Simulation summary

DFT (LDA) predicts that BrO6PdRb (P312, #149) has a C33 of 69.38 GPa, a C44 of 18.10 GPa, a Hill-averaged Poisson ratio of 0.302, a longitudinal sound velocity vl (polycrystalline) of 4.851 km s⁻¹, a S-wave velocity of the polycrystalline material of 2.585 km s⁻¹ and a θD^el of 351.9 K.

Experiment gives ZrO2 (P42/nmc) at ambient pressure a Poisson's ratio of 0.31 (298 K, partially stabilised with 3 mol% Y2O3). Experiment gives ZrO2 (phase not stated) at ambient pressure a longitudinal speed of sound of 7020 m/s (ceramic, sample density 5.70 g/cm3) and a transverse speed of sound of 3660 m/s (ceramic, sample density 5.70 g/cm3). DFT-PBEsol predicts that zirconium dioxide (ZrO2) (P42/nmc, #137) (pressurized to 10 GPa) has a C33 of 408.9 GPa, a C44 of 59.10 GPa, a Hill-averaged Poisson ratio of 0.314, a longitudinal sound velocity vl (polycrystalline) of 7.664 km s⁻¹, a S-wave velocity of the polycrystalline material of 3.989 km s⁻¹ and a θD^el of 605.2 K.